According to r2SCAN meta-GGA, Co₉P₄ (space group Pm3̄m) has a largest atomic moment of 1.35 μB, a magnetisation of 0.25 T, a size of the spin polarisation at Fermi level of 30 % and a lead of parallel spins over the best other order of 64 meV per magnetic atom.
At the r2SCAN+U level, NaCrF4 (space group C2) shows a formation energy of -3.00 eV per atom.
According to G0W0 with the Bethe-Salpeter equation (from r2SCAN), KH₂SCl (space group Pmma) has a calculated optical gap by G0W0 and the Bethe-Salpeter equation of 5.72 eV, an energy of the lowest direct exciton by G0W0 and the Bethe-Salpeter equation of 5.76 eV and a calculated binding energy of the exciton that the optical gap counts of 1.81 eV.
At the DFT (PBE) level, C15 TiCo₂ shows a largest atomic moment of 0.69 μB, a magnetisation of 0.32 T and a size of the spin polarisation at Fermi level of 29 %.
According to HSE06 hybrid DFT, La₂GeI₂ (space group R3̄m) has a calculated least direct gap of 0.77 eV.
At the r2SCAN+rVV10 level, PaSnSb (space group P4/nmm) shows a formation energy of -0.54 eV per atom.
At the r2SCAN meta-GGA level, U₂WC₃ (space group P3̄m1) shows a formation energy of -0.22 eV per atom.
According to r2SCAN meta-GGA, KHgSb (space group P63/mmc) has a density of 5.78 g/cm³, an energy above competing phases of -74 meV/atom, a cohesive energy of 1.75 eV/atom and a states at Fermi level of 0.03 per eV per atom.
According to r2SCAN+U, layered LiFeO2 (space group R-3m) has a volume of 9.2 Å³ per atom.
At the DFT (PBE) level, NaPt2B2 (space group Fddd) shows a formation energy of -0.28 eV per atom.
According to r2SCAN meta-GGA, CsVWO₆ (space group Imma) has a formation energy of -2.43 eV per atom.
According to r2SCAN+rVV10, Ca₂PbCl₆ (space group Immm) has a net magnetic moment of 0.00 μB per atom.
At the r2SCAN+U level, CuCrF6 (space group P312) shows a calculated least direct gap of 0.31 eV.
According to r2SCAN+D4, (POCl₃)(Cl₂)₂ (space group Cm) has a density of 1.87 g/cm³ and an energy above competing phases of 26 meV/atom.
In the lab, SrWO4 (I41/a) shows a density of 6.372 g/cm³ (tetragonal, X-ray). At the r2SCANh level, scheelite SrWO₄ shows a calculated least direct gap of 5.90 eV, a calculated band gap with spin-orbit coupling of 5.85 eV, a density of 6.36 g/cm³ and an energy above competing phases of -123 meV/atom.
At the r2SCAN meta-GGA level, CaNiRhP₂ (space group I4/mmm) shows a net magnetic moment of 0.00 μB per atom.